First-principles data

beta-mercury(II) sulfide in No. 216, Ga substitutional on Hg, 1 out of 27
functional: r2SCAN
ΔE$_{sub}$: -1.10 eV

TaNb3O10 in P1, S substituting for O (site 2 of 10), 1 in 20
functional: r2SCAN
ΔE$_{sub}$: 3.90 eV

Sc2Rh5B2Si in P4/mbm, C substituting for B, 1 in 8
functional: PET-MAD-S 1.6 (machine-learned potential)
ΔE$_{sub}$: 2.09 eV

La$_{4}$LuScO$_{9}$ in No. 8, P substitutional on O (site 1 of 9), 1 out of 18
functional: MACE-MPA-0 (machine-learned potential)
ΔE$_{sub}$: 5.48 eV

CdHg$_{2}$STe$_{2}$ in No. 8, Zn substitutional on Cd, 1 out of 6
functional: HSE06
remark: doubtful: it includes the strain energy of another functional's geometry
ΔE$_{sub}$: -0.07 eV

paramelaconite (Cu$_{4}$O$_{3}$), In substitutional on Cu (4-fold site), 1 out of 16
functional: PET-OMat-S (machine-learned potential)
ΔE$_{sub}$: -0.94 eV

NaFeH3 in P63/mmc, Cr substituting for Fe, 1 in 6
functional: PBEsol
ΔE$_{sub}$: 0.16 eV

Sn$_{3}$Ge$_{8}$Si in No. 156, As substitutional on Ge (site 4 of 8), 1 out of 24
functional: OFR2
remark: doubtful: it includes the strain energy of another functional's geometry
ΔE$_{sub}$: 0.10 eV

Mo$_{2}$V$_{2}$S$_{3}$Se$_{5}$ in No. 6, Ta substitutional on vanadium (site 2 of 2), 1 out of 4
functional: LDA
remark: doubtful: it includes the strain energy of another functional's geometry
ΔE$_{sub}$: -0.27 eV

InGa4Al3Se8 in P3m1, Ge substituting for Al (site 1 of 3), 1 in 12
functional: r2SCAN+D3(BJ)
ΔE$_{sub}$: 2.17 eV

MgHfPt$_{2}$Bi$_{2}$ in No. 43, Zr substitutional on Hf, 1 out of 4
functional: PET-MAD-S 1.6 (machine-learned potential)
ΔE$_{sub}$: -0.21 eV

Cs2InBiI6 in R-3, Sn_Bi center, 1-in-4 replacement
functional: PET-OMat-S (machine-learned potential)
ΔE$_{sub}$: -0.24 eV